Computed values

| Formula | System | Functional | Minimum Cu–Ni separation [Å] | Minimum Cu–Al separation [Å] | Bader charge on the copper solute [e] | Expansion normal to the boundary relative to the clean boundary [Å] |
|---|---|---|---|---|---|---|
| Cu substituting for Ni at the Σ5 (210)[001] symmetric tilt grain boundary in CsCl-type NiAl | 2.73 solute atoms per nm² | DFT (r2SCAN) | 2.46 | 2.46 | -1.11 | 0.03 |